Computed values

At the r2SCAN meta-GGA level, Ca2LaAgF8 (I4/mmm) shows a static dielectric constant of 8. According to r²SCAN+U and HSE06, CoTiV4O12 (C2) has an elastic constant C46 of -3.3 GPa.